First-principles data

Formula, Space group, Theory, Remark, Result
LuSnF7(010) slab, P2_1/c, DFT-r2SCAN, -, surface energy 0.83 J/m2
GaSi3C3N, Pmm2, DFT-r2SCAN, -, shallow-donor binding energy in the hydrogenic effective-mass approximation 44.1 meV; a_B* of a hydrogen-like donor 16.1 Å; effective static dielectric constant seen by a point charge 10.1
CuGeAsS, R3m, DFT-r2SCAN, -, bulk modulus 76 GPa
dibarium nitride, R-3m, vdW-DF-cx, -, interlayer sliding barrier 0.29 meV/Å^2; interlayer slip barrier (harder-to-shear interface if there are two) 0.29 meV/Å^2
Zr3(CN2)N3, Pmmm, DFT-r2SCAN, -, mean atomic volume 14.3 Å³/atom
NbCo4Zn4, I4/mmm, DFT-r2SCAN, -, elastic shear modulus 62 GPa; Young's modulus 163 GPa
ZnMoPoO6, P2_12_12, DFT-HSE06, -, ΔH_f -1.50 eV/atom
Rb4Sn2Te7, C2, r²SCAN+rVV10, -, bulk modulus 12 GPa
Y16MnGa15O48, P-1, r²SCANh, -, calculated density 6.26 g cm⁻³; energy above the lowest-energy combination of other phases 32 meV per atom
CuSi2O5, P2/m, r²SCAN+U+rVV10, -, elastic shear modulus 38 GPa; Young's modulus 94 GPa
In4TeSe3, R-3m, r²SCAN+rVV10, -, calculated density 5.46 g cm⁻³; energy above the lowest-energy combination of other phases 11 meV per atom; cohesive energy 3.24 eV/atom
SrZn2N2, Pnma, DFT-HSE06, another defect is cheaper, minimum anti-site pair energy 3.01 eV